Formula; Symmetry; Case; Method; Remark; ΔE_sub [eV]
Ga5AlN5As; #8; O_N (site 3 of 5), 1 out of 15; SevenNet-l3i5 (machine-learned potential); -; -1.3
SrCoGa5; #123; Ge_Ga (12-fold site), 1 out of 20; PET-MAD-S 1.6 (machine-learned potential); -; -0.1
Ti2SnS6; P-31m; In substituting for Ti, 1 in 6; r²SCAN+D3(BJ); -; 3.5
silver gallium telluride (AgGaTe2); #122; Ta_Ag, 1 out of 8; HSE; doubtful: it includes the strain energy of another functional's geometry; 3.5
K2Mo3As3; #187; W_Mo (site 2 of 2), 1 out of 12; optB86b-vdW; doubtful: it includes the strain energy of another functional's geometry; 0.3
K2NiF4-type dicalcium silicate; -; Ir_Ca, 1 out of 10; r²SCAN; -; 9.1
Ga2AlAs3; #146; Zn_Al (site 2 of 2), 1 out of 4; HSE; doubtful: it includes the strain energy of another functional's geometry; 1.4
Sb6Se2Te7; P1; Bi substituting for Sb (site 6 of 6), 1 in 12; vdW-DF-cx; doubtful: it includes the strain energy of another functional's geometry; -0.3
gamma-molybdenum monocarbide; #187; vanadium substituting for Mo, 1 out of 18; SOGGA; doubtful: it includes the strain energy of another functional's geometry; 0.1
orthorhombic iron tetraboride; -; Ni_Fe, 1 out of 8; optB88-vdW; doubtful: it includes the strain energy of another functional's geometry; 1.5
In7P5As2; #119; Mg_In (site 2 of 4), 1 out of 14; r²SCAN; doubtful; 0.3
VCo2Ga3; P4/mmm; Hg substituting for Ga (13-fold site), 1 in 12; GGA-PBEsol; -; 1.3
cubic BaSnO3; Pm-3m; Ce substituting for Ba, 1 in 8; GGA-PBEsol; doubtful; 0.2
BiAs3Se6; #11; Br_Se (site 2 of 6), 1 out of 24; r²SCAN; doubtful; -0.1
chalcopyrite CuBSe2; I-42d; Hg substituting for B, 1 in 8; GGA-PBEsol; -; 0.9
MnP-type platinum silicide; -; Sn_Pt, 1 out of 16; vdW-DF2; doubtful: it includes the strain energy of another functional's geometry; 3.4
A-lanthanum oxide; -; Si_O (6-fold site), 1 out of 18; GGA-PBEsol; -; 8.5
Sr2Pd5Au5; #47; Ca_Sr (next to 6 Au and 12 Pd), 1 out of 4; GGA-PBEsol; -; 0.2
Mo3S4; #148; Mn_Mo, 1 out of 12; MACE-MPA-0 (machine-learned potential); -; 0.1
Pb3S2Se; #123; Sn_Pb (next to 5 S and 1 Se), 1 out of 12; PET-OMAD-S (machine-learned potential); -; 0.2
Zr5Pb3Se; #193; S_Se, 1 out of 4; r²SCAN; -; -0.8
Sc5TeSe5; #2; Cl_Se (site 3 of 3), 1 out of 15; optB88-vdW; doubtful: it includes the strain energy of another functional's geometry; 0.1
Y8Bi3SbTe4; #166; Br_Te (site 1 of 2), 1 out of 8; r²SCAN; -; 0.8
Cd3HgSe2Te2; #35; Sb_Te, 1 out of 8; mBEEF; doubtful: it includes the strain energy of another functional's geometry; 1.5